First-principles data

When Rh3Sn2Si (P1) is calculated with DFT (r2SCAN), the formation energy is -0.5 eV/atom.

We ran DFT (r2SCAN) on Hf5Rh3 (P4/mmm) and found that its density is 13.63 g/cm³, its energy above competing phases is 5 meV/atom, its cohesive energy is 6.73 eV/atom and its states at Fermi level is 0.66 per eV per atom.

When Na2ZrO3 (C2/c) is calculated with hybrid DFT (HSE06), the volume is 12 Å³/atom.

When rhombohedral C3Cr2Ti2 (R-3m) is calculated with DFT (r2SCAN), the magnetic moment is 0.0 μB/atom.